First-principles data

Q: What does r2SCAN+rVV10 give for adsorbed BrF<sub>3</sub> on bare Cu(111) (coverage 1.14 per nm², reacted: split into Br (on Cu) and 3 × F (on Cu), 3 Br-F bonds opened)?
A: The d<sub>min</sub>(Br_ads-Cu_surf) is 2.46 Å and the d<sub>min</sub>(F_ads-Cu_surf) is 1.99 Å.